Calculations on Re replacing S (site 1 of 3) in pentavanadium octasulfide [No. 12] (substituted fraction x = 1/16) with DFT-HSE06 (remark: doubtful) yield a calculated widest gap near the Fermi level of 0.297 eV, a calculated gap between filled and empty levels of 0.297 eV, a net spin moment of the cell of 9 μB and a largest spin moment on one atom of 1.876 μB.